Simulation summary

- CH8BeF4LiNO (space group P21/c): r²SCAN+rVV10 electron band mass 1.00 m_e
- K1 Se4 Si1 Y1 (space group P21): r²SCAN+rVV10 electron band mass 1.20 m_e
- Cs1 Mn1 Na2 O4 (space group I-42m): r²SCAN+U electron band mass 17.00 m_e
- Lu2 O5 Se2 Ti2 (space group I4/mmm): r2SCAN electron band mass 0.92 m_e
- K2TiSi3O9 (space group P63/m): r2SCAN electron band mass 5.50 m_e
- KLaVS4 (space group P-1): r²SCAN+rVV10 electron band mass 3.80 m_e
- RbIn5S8 (space group C2/m): r2SCAN electron band mass 0.21 m_e
- Cr3 O24 P6 W1 (space group P1): r²SCAN+U electron band mass 19.00 m_e